r2SCAN-L gives Sb substituting for Ta in TaSi4C5 (space group P3m1) (1 in 4) (remark: doubtful: it includes the strain energy of another functional's geometry) a ΔE_sub of 3.23 eV.
HSE06 gives a Rh₂Sn₃(112̄0) slab (space group P6₃/mmc, no. 194) (6.3 Å slab) a workfunction of 4.61 eV.
r2SCAN gives an InAu₂Sb(1 1 0) slab (space group P4/mmm, no. 123) (5.6 Å slab) (remark: doubtful) an average DOS within approximately ±0.2 eV of the Fermi level of 0.421 states/eV per atom.
r2SCAN gives Cu substituting for Hf in cotunnite HfO2 (space group Pnma) (12.5% Cu) a lattice parameter a of 5.589 Å, a b lattice parameter of 3.257 Å, a unit cell dimension c of 6.522 Å, an average of the 9 shortest interatomic distances from the doping site of 2.340 Å and a ΔV/V (per-atom volumes) of -0.130 %.
BEEF-vdW gives a SrZn₂InGa(1 0 0) slab (space group I4mm, no. 107) (8.8 Å slab) a workfunction of 3.71 eV.
PBEsol+DMFT gives Mn₈LiCo₁₅Si₈ (space group F4̄3m, no. 216) a largest long-lived d-shell local moment in the paramagnetic state of 3.307 Bohr magnetons and a largest unscreened (instantaneous) d-shell local moment of 3.501 Bohr magnetons.
r2SCAN predicts that ZrFe₂Zn₂₀ (space group Fd3̄m, no. 227) has a bulk elastic modulus of 115 GPa.
PBEsol predicts that neutral silver on the palladium site in ScPdAg (space group Cmcm, no. 63) (36-atom simulation cell, with respect to the elemental phases) has a ΔEf of 1.14 eV.
PBEsol predicts that the neutral selenium self-interstitial in Sn₅Se₄ (space group P2₁/c, no. 14) (simulation box of 36 atoms) has a largest displacement of a host atom of 0.746 Å.
r2SCAN predicts that a tantalum substitutional on titanium in TiWPt₂Si₄ (space group P4/mmm, no. 123) (on 1 of 4 sublattice sites) has an average DOS within approximately ±0.4 eV of the Fermi level of 0.439 states/eV per atom.
LDA predicts that Nb₄Mn₄Ni₄AlGa₃ (space group P4̄3m, no. 215) has a calculated band gap Eg of 0.00 eV.
MS-PBEl gives an iodine substitutional on selenium (site 2 of 3) in TaWSSe₃ (space group P3̄m1, no. 164) (on 1 of 18 sublattice sites) (remark: doubtful: it includes the strain energy of another functional's geometry) a ΔE_sub of 0.61 eV.
PET-OMat-S (machine-learned potential) predicts that a neutral In-on-Ga antisite in InGaBP3 (space group Imm2) (30-atom cell, from the pure elements) has a ΔEf of 0.89 eV.
PBEsol predicts that an InAl₂(112̄0) slab (space group P3̄m1, no. 164) (7.5 Å slab) has a workfunction of 3.95 eV.
r2SCAN predicts that Zr₄Ag (space group I4/m, no. 87) has an average DOS within approximately ±0.2 eV of the Fermi level of 0.925 states/eV per atom.
PET-OMat-S (machine-learned potential) predicts that a NbW₂Mo₈(1 0 0) slab (space group C2/m, no. 12) (16.8 Å slab) has a specific surface energy of 3.39 J m⁻².
r2SCAN predicts that a LaRhGe(112̄0) slab (space group P6₃/mmc, no. 194) (4.2 Å slab) has a workfunction of 3.73 eV.
rVV10 gives a sheet of HfZrS2Te2 (space group P2/m) (1 layer) an enthalpy of formation of -1.12 eV per atom.
r2SCAN gives Ga₄As₂PBi (space group P4̄2m, no. 111) an enthalpy of formation of -0.29 eV per atom.
PBEsol predicts that an YbPd₂Si(0 1 0) slab (space group Pnma, no. 62) (10.3 Å slab) has an average DOS within approximately ±0.2 eV of the Fermi level of 2.773 states/eV per atom.
r2SCAN+SOC predicts that neutral niobium on the vanadium site in Nb₃WVC₅ (space group R3m, no. 160) (40-atom simulation cell, with respect to the elemental phases) (remark: doubtful: it includes the strain energy of another functional's geometry) has a ΔEf of -0.54 eV.
HSE06 gives neutral molybdenum on the tellurium site (site 1 of 3) in Mo₄SSe₄Te₃ (space group Cm, no. 8) (simulation box of 24 atoms) a calculated ε(lowest unoccupied) − ε(highest occupied) of 0.087 eV, a total spin moment per cell of 2 Bohr magnetons and a largest on-site spin moment of 1.584 Bohr magnetons.
optB86b-vdW gives neutral zinc on the silicon site in Zn₂SnSiN₄ (space group I4̄, no. 82) (simulation box of 40 atoms) (remark: doubtful: the moment doesn't fit the electron count, so bands are partly filled on this k-mesh) a total spin moment per cell of 1.187 Bohr magnetons and a largest on-site spin moment of 0.114 Bohr magnetons.
rMS-RPBEl gives neutral gallium on the platinum site in Pt₃In₈Ga (space group Pm3̄m, no. 221) (simulation box of 24 atoms) an average DOS within approximately ±0.4 eV of the Fermi level of 0.309 states/eV per atom.
PBEsol predicts that neutral arsenic on the aluminum site (site 3 of 5) in GaAl₅As₃Sb₃ (space group Pm, no. 6) (48-atom simulation cell, with respect to the elemental phases) has a ΔEf of 1.81 eV.
r2SCAN predicts that the neutral platinum vacancy (site 3 of 4) in MoPt₉In₂ (space group P4/mmm, no. 123) (simulation box of 24 atoms) has an average DOS within approximately ±0.4 eV of the Fermi level of 0.604 states/eV per atom.
rMS-RPBEl gives a TiRhCu₂(1 0 0) slab (space group I4/mmm, no. 139) (3.6 Å slab) a calculated band gap Eg of 0.00 eV.
HSE06 gives Cd₂SeTe (space group Cm, no. 8) a calculated lowest direct band-gap energy E_dir of 1.306 eV.
PBEsol gives a Pt₅P₂(0 0 1) slab (space group C2/c, no. 15) (7.3 Å slab) a workfunction of 5.16 eV.
PBEsol predicts that Ta substituting for Ti in Ti4Co7Ge6 (space group Im-3m) (1 in 8) has a lattice parameter a of 7.570 Å, an average of the 12 shortest interatomic distances from the doping site of 2.708 Å and a ΔV/V (per-atom volumes) of 0.411 %.
PBEsol predicts that La2CuSn4 (space group Pm) has a lattice parameter a of 4.482 Å, a b lattice parameter of 4.443 Å, a density ρ of 7.522 g/cm3, an average nearest-neighbor distance ⟨dNN⟩ of 2.825 Å and a mean separation ⟨d⟩ between copper and its 5 closest neighbors of 2.607 Å.
r2SCAN gives KAuBr6 (space group P-1) a lattice parameter a of 5.196 Å, a b lattice parameter of 7.294 Å and a unit cell dimension c of 7.740 Å.